Calculated properties

[GGA-PBEsol] WPt3 [P63/mmc]: E_f = -0.2 eV atom⁻¹
[r²SCAN] RbAlPH [P63mc]: E_f = -0.6 eV atom⁻¹
[GGA-PBEsol] Ba2Au3Zn4Ge [P-4m2]: E_f = -0.4 eV atom⁻¹
[AM05] HfTa2WC4 [R3m] (remark: doubtful: it includes the strain energy of another functional's geometry): E_f = -0.6 eV atom⁻¹
[GGA-PBEsol] Cs2Te3 [Immm]: E_f = -0.8 eV atom⁻¹
[r²SCAN] TaNb4Se4 [I4/m]: E_f = -0.8 eV atom⁻¹
[r2SCAN+D3(BJ)] Al2Ga4Te3S3 [Cm]: E_f = -0.6 eV atom⁻¹
[r²SCAN] Ag2IrF6 [P-31m]: E_f = -1.5 eV atom⁻¹
[PET-OMat-S+D3(BJ) (machine-learned potential)] MgCu2SiSSe3 [Cm]: E_f = -0.6 eV atom⁻¹
[SevenNet-0 (machine-learned potential)] Lu2Si2O7 [P43212]: E_f = -3.3 eV atom⁻¹
[r2SCAN+rVV10+SOC] Pb3Sn2S2Se3 [R3m] (remark: doubtful: it includes the strain energy of another functional's geometry): E_f = -0.5 eV atom⁻¹
[N12] Co10Ni3Pt3 [Imm2] (remark: doubtful: it includes the strain energy of another functional's geometry): E_f = 0.0 eV atom⁻¹